r2SCAN predicts that ZrNiSi4 (R-3m) (on the lattice of TiNiSi4) has a mean nearest-neighbour distance of 2.308 angstrom and an average Zr-site bond length (8 nearest neighbors) of 2.690 angstrom.
r2SCAN gives Ba7CaCd2 (P1) a DOS near E_F (about ±0.4 eV) of 1.189 states/eV per atom, a maximum zone-centre vibrational frequency of the computational cell of 119.5 cm⁻¹ and a mixing energy relative to Ca4Cd and Ba4Cd in the I4/m structure of 9.237 meV atom⁻¹.
HSE06 gives LaPdGe (I41md) a volume per atom of 23 A^3/atom.
MACE-MPA-0 (machine-learned potential) predicts that RbGaH (R-3m) (remark: doubtful: it relaxed to a cell whose proportions differ from the given one's by over 8%; without LO-TO splitting) has a highest-frequency Γ mode without LO–TO splitting of 1299 cm⁻¹.